Simulation summary

Within rev-vdW-DF2, CH2 adsorbed on Ir(111) with an C precoverage of 3.9 nm⁻² (1.03 nm² cell) (remark: an adsorbed state may be short-lived; the search may have missed a lower arrangement of the layer) is found to have a Bader net charge Q_ads of -0.14 e, a work function change upon adsorption, ΔΦ of -0.25 eV and a harmonic ν_max of the adsorbate of 3040 1/cm.

Mo(CH3NCH2)(N(CH3)2)3 adsorbed on Mo(321) was studied in rev-vdW-DF2 (remark: some starts fell apart, so it may be short-lived), where its Bader net charge Q_ads equals -0.79 e, its adsorbate-induced work function change, one adsorbate per 1.67 nm² equals -1.11 eV and its harmonic ν_max of the adsorbate equals 3074 1/cm.

BrF3 on hydroxylated α-cristobalite SiO2(101) with 4.9 Q3 silanols per nm² (coverage 0.61 per nm², intact) was studied in r2SCAN+rVV10, where its sum of the net atomic Bader charges over the adsorbate equals -0.09 e and its shift in the local vacuum level above the surface upon adsorption equals 0.12 eV.

Within rev-vdW-DF2, the Cl-covered (8.5 atoms/nm²), Al/Ni-terminated NiAl(110) surface with one H adatom added (0.94 nm² cell) is found to have a Bader net charge Q_ads of -0.42 e, a work function change upon adsorption, ΔΦ of 0.14 eV and a harmonic ν_max of the adsorbate of 1396 1/cm.

PF/NiSi2(111) (Si-terminated) was studied in rev-vdW-DF2, where its Bader net charge Q_ads equals -0.48 e, its adsorbate-induced work function change, one adsorbate per 1.15 nm² equals 0.14 eV and its harmonic ν_max of the adsorbate equals 728 1/cm.

Within rev-vdW-DF2, HCl on Si-terminated tetragonal MoSi2(112) with 14.5 preadsorbed O atoms per nm² (1.24 nm² cell) (remark: the surface itself rearranges; the layer has a lower arrangement that the search missed; may include a further rebuilding of the surface) is found to have a Bader net charge Q_ads of 0.00 e, a work function change upon adsorption, ΔΦ of 0.16 eV and a harmonic ν_max of the adsorbate of 2736 1/cm.

AlHMe2 adsorbed on hydroxylated monoclinic HfO2(-111), with 2.3 terminal OH and 2.3 bridging OH per nm² (coverage 0.76 per nm², intact) was studied in r2SCAN+rVV10 (remark: a bond of the surface opens), where its sum of the net atomic Bader charges over the adsorbate equals 0.23 e and its shift in the local vacuum level above the surface upon adsorption equals 0.17 eV.

NH3* on Ru(0001) at an acac precoverage of 1.9 nm⁻² (1.59 nm² cell, acac: acetylacetonate) was studied in rev-vdW-DF2, where its Bader net charge Q_ads equals 0.21 e, its work function change upon adsorption, ΔΦ equals -0.19 eV and its harmonic ν_max of the adsorbate equals 3308 1/cm.

SiHF2 on Ni-terminated δ-Ni2Si(100), axes b < a < c was studied in rev-vdW-DF2, where its Bader net charge Q_ads equals 0.06 e, its adsorbate-induced work function change, one adsorbate per 1.05 nm² equals 0.45 eV and its harmonic ν_max of the adsorbate equals 1596 1/cm.

adsorbed BH3 on the clean (001) surface of C54-TiSi2 (coverage 0.64 per nm², intact) was studied in r2SCAN+rVV10 (remark: the thin slab distorts; the surface is metastable, as it has a lower form; a bond of the surface opens), where its sum of the net atomic Bader charges over the adsorbate equals -1.08 e and its adsorption-induced work function change equals 0.26 eV.

Within rev-vdW-DF2, Co(CH2CHCH)(CO)3 on Co/Si-terminated CoSi(100) in the presence of preadsorbed silicon (14.1 × 10¹⁴ atoms/cm²) (1.56 nm² cell) (remark: the surface itself rearranges; an adsorbed state may be short-lived) is found to have a Bader net charge Q_ads of -3.62 e, a work function change upon adsorption, ΔΦ of -0.07 eV and a harmonic ν_max of the adsorbate of 3010 1/cm.

Within rev-vdW-DF2, MoN bound to the (001) face of β-Mo2N terminated by both molybdenum and nitrogen is found to have a Bader net charge Q_ads of -0.57 e, an adsorbate-induced work function change, one adsorbate per 1.08 nm² of -0.10 eV and a harmonic ν_max of the adsorbate of 718 1/cm.